{"compound": "BeS₃Te₂Zn₄", "space_group": "R3m", "method": "HSE06", "remark": "without LO-TO splitting", "highest optical phonon frequency at Γ [cm^-1]": 519}
{"compound": "RhRu", "space_group": "P6̄m2", "method": "PET-OMAD-S (machine-learned potential)", "remark": "without LO-TO splitting", "highest optical phonon frequency at Γ [cm^-1]": 250}